Simulation summary

ScSr₂O₄ [I4/mmm] | HSE12s (remark: without LO-TO splitting) | highest phonon wavenumber at q = 0 (without LO–TO splitting) 597 cm-1
GdNbO4 [P2/c] | optB86b-vdW+U | magnetization M 1.17 Bohr magnetons per atom